Simulation summary

1. AgMoO2(PO4) (space group P21/c), Ge on P's site: the study of a defect (r²SCAN, along one configuration coordinate) FWHM of the defect emission band at room temperature 0.64 eV, Huang-Rhys factor of the defect 22.9
2. Zn4SeS3 (space group #160): HSE06 calculated smallest direct gap 2.72 eV, calculated energy gap including spin-orbit interaction 2.60 eV
3. Sc2NbN3 (space group #139): r2SCAN formation energy -1.87 eV/atom
4. LiTiNbO5 (space group #62): r2SCAN V/N 11.7 Å3/atom
5. CdZn4Te5 (space group P3m1): HSE06 calculated smallest direct gap 1.81 eV, calculated energy gap including spin-orbit interaction 1.50 eV
6. Na3InS3 (space group #15), (001) surface: r²SCAN+rVV10 E_surf 0.42 J/m2
7. Ca2Au3As (space group Cmce), (021) surface: r2SCAN E_surf 0.73 J/m2
8. N2S3O5 (space group #14), (001) surface: r²SCAN+rVV10 E_surf 0.17 J/m2
9. Mg3ZnFe4P16O48 (space group #3): r²SCAN+U bulk elastic modulus 69 GPa
10. SrCaPb (space group #62): r2SCAN energy separation between the highest and second-highest valence bands at the VBM k-point 0.43 eV
11. Sc6IrO12 (space group #148): r2SCAN net spin moment 0.00 μ_B/atom
12. Mg2RuGa (space group #194), (0001) surface: RPBE DFT-RPBE adsorption energy E_ads of Cl -1.732 eV
13. LaSnH (space group #63): r2SCAN formation energy -0.83 eV/atom
14. Pt4Cd3In (space group #139): r²SCAN+rVV10 formation energy -0.45 eV/atom
15. MgSc2O4 (space group #227), (100) surface: the study of adsorption in HSE06+D4 (starting from r²SCAN's structures) HSE06+D4 adsorption energy of fluorine 1.008 eV
16. Al2MoO6 (space group #136): PBE0 PBE0 band gap 2.98 eV